r2SCAN+rVV10 gives the initially bare NiSi(010) surface (Pnma, shortest axis b) at an adsorbed Br coverage of 7.1 nm⁻² (lateral cell area of 1.13 nm²) (remark: a rebuilt layer, which a real surface needn't reach; from a provisional projection; the starting surface has a lower form) an ICOHP(Br-Si), mean for added Br bonded to 1 Si of -5.57 eV and a mean ICOBI per Br–Si bond, added Br with 1 Si neighbors of 0.80.